First-principles data

With GGA-PBEsol, we obtain for L10 PdPt (remark: doubtful) a DOS within ~0.4 eV of EF of 1.519 states/eV per atom. Calculations on a neutral K vacancy in perovskite KMgF3 (Pm-3m) (40-atom cell) with LAK yield a cell spin magnetic moment of 1 Bohr magnetons and a largest atomic spin magnetic moment of 0.042 Bohr magnetons.